Formula, Symmetry, Case, Method, Calculated bandgap [eV], measured
CoCu, P-6m2, +1.6% strain applied along the [11-20] axis, GGA-PBE, 0.00, -
2H-CuInO2, P63/mmc, -1% biaxial strain in the (0001) plane, PBE+D3, 0.26, -
CsCl-type RbCl, -, "uniaxially strained by +3.6% along [110], zero transverse strain", HSE06@PBE, 6.21, unstrained RbCl (Fm-3m): band gap = 8.29 eV
Hf4NbN5, I4/mmm, biaxially strained by +2.4% in the (100) plane, GGA-PBE, 0.00, -
BaCaTi2O6, Amm2, -, GW (G₀W₀@PBE), 3.83, -
CuAsTe, Pnma, -, r2SCAN+rVV10, 0.00, -
InAlPSb, Pmm2, -, HSE06 hybrid DFT, 0.75, -
Ca2NH, P-3m1, -, PBE+D3(BJ), 1.69, -